According to GGA-PBEsol, AlNiCu2 (Pmm2) has a frequency of the lowest Γ-point optical mode (negative values denote imaginary frequencies) of 151.9 cm⁻¹, a λ of 0.188 and an electronic mean free path at T = 300 K of 16.73 nm.
At the rMS-RPBEl level, ZrCu2Ge (Fm-3m) shows a V/N of 15.1 A^3/atom.